DFT results

We ran SG4 on CoPd2Se4 (C2/m) and found that its density of states within about 0.4 eV of the Fermi energy is 0.624 states/eV per atom.
We ran DFT (LDA) on the point defect Vac_Zn^0 (site 3 of 3) in Ca2Ga3InZn4 (P-4m2) (30-atom supercell) and found that its density of states within about 0.4 eV of the Fermi energy is 0.376 states/eV per atom.
We ran DFT (LDA) on As4V (C2/c) and found that its density of states within about 0.4 eV of the Fermi energy is 0.500 states/eV per atom.
We ran DFT-HSE06 on a sheet of Mo3NS5Se6Ta3 (middle dopant pair) (remark: doubtful: the cells may differ in a second way, such as a distortion that only some of them made, so their differences needn't come from the stated change) and found that its density of states within about 0.4 eV of the Fermi energy is 0.233 states/eV per atom.
When Ge substituting for S in 1T-NbS2 (P-3m1) (1 in 18) is calculated with HSE06+D3(BJ) (remark: doubtful: this method may have relaxed the cell to another structure than the given one), the density of states within about 0.4 eV of the Fermi energy is 0.303 states/eV per atom.
We ran DFT (LDA) on Li substituting for Ni in Ni3Sn (P63/mmc) (1 in 18) and found that its density of states within about 0.4 eV of the Fermi energy is 0.748 states/eV per atom.
When WHfTe4 (Cm) is calculated with BEEF-vdW, the density of states within about 0.4 eV of the Fermi energy is 0.696 states/eV per atom.
We ran DFT (LDA) on the point defect Ca_Mg in MgMnSn (P4/nmm) (on 1 of 8 sublattice sites) and found that its density of states within about 0.4 eV of the Fermi energy is 0.624 states/eV per atom, its spin polarization near EF is -32.06 %, its total spin magnetic moment of the cell is 28.77 Bohr magnetons and its largest on-site spin moment is 3.912 Bohr magnetons.